Formula  Symmetry  System  Method  Remark  Result
pyrite-type palladium diselenide  -  Mn-on-Pd substitution, 1 of 8 replaced  DFT (r2SCAN)  -  length of lattice vector a 6.176 Å; mean dopant-site bond length (CN = 6) 2.415 Å; volumetric strain based on volume per atom -2.914 %
Zn3Cd2S3Se2  Immm  -  MACE-MPA-0 (machine-learned potential)  doubtful: the cell and its end members may not have kept one structure  enthalpy of mixing ΔH_mix from the Immm end members Cd₅S₃Se₂ and Zn₅S₃Se₂ 31.47 meV per atom
Cs4BeP2  R-3m  neutral Cs vacancy (16-fold site), 28-atom cell, from the pure elements  WC  doubtful: it includes the strain energy of another functional's geometry  formation energy 1.60 eV
Ti₄Ir₂Co  R3̄m  -  hybrid DFT (HSE06)  doubtful: it includes the strain energy of another functional's geometry  E_f -0.75 eV per atom
HfZr₂N  Immm  (010) slab, film thickness 10.9 Å  hybrid DFT (HSE06)  -  density of states within about 0.2 eV of the Fermi energy 0.519 states/eV per atom
Cd₄SnSe₅  I4/mmm  (100) slab, film thickness 6.0 Å  DFT-PBEsol  -  vacuum work function 4.65 eV
LaZnAsN  P6₃mc  (112̄0) slab, film thickness 8.0 Å  DFT (LDA)  -  calculated band-gap energy 0.00 eV
Pd₅Au₂Cu  I4/mmm  -  DFT (r2SCAN)  -  E_f -0.08 eV per atom